Calculated properties

[HSE06-D3(BJ)//r²SCAN+rVV10] (101) surface of α-cristobalite SiO₂ with a single-silanol density of 4.9 nm⁻², etch step (*O)3SiH + HCl(g) → (*O)2SiHCl + *OH (HCl breaking the Si-O back bond), supercell cross-section 1.63 nm² (remark: not checked against measurements): pre-reaction adsorption energy (negative = favorable) = -0.50 eV, E_rxn (product minus isolated reactants) = 0.60 eV, E(product) − E(separated reactants) at the best site found = 0.05 eV
[RPBE//r²SCAN+rVV10] bare Si(001)-2×1, reaction GeH3SiH3(g) → GeH2SiH3* + H* (dissociative adsorption) at the two atoms of one dimer (bare Si and bare Si), slab area 2.36 nm² per cell (remark: not checked against measurements): adsorption energy prior to reaction (negative values indicate binding) = 0.06 eV, relative energy of the product (non-interacting reactants taken as zero) = -1.74 eV